DFT results

Measurements on AlN (P63mc) find an ionisation energy of 9.5 eV (air-exposed epitaxial film, unchanged after sputter and anneal, synchrotron ARUPS). With PBE+D3, we obtain for the w-AlN(10-10) surface (t_film = 16.2 Å) an ionization potential of 5.61 eV.
In the lab, SnO (P4/nmm) shows an ionisation energy of 4.65 eV (film, p-type, measured in air, photoelectron spectroscopy in air). With r2SCAN+D3(BJ), we obtain for a sheet of α-SnO in P4/nmm (4 layers) an ionization potential of 4.34 eV.
With r2SCAN+rVV10, we obtain for a 2D sheet of Hf3ZrSe8 in No. 12 (1L) an ionization potential of 5.93 eV.
Calculations on the (100) surface of InGa4As5 in I-4 (4.6 Å film) with DFT (r2SCAN) yield an ionization potential of 4.94 eV.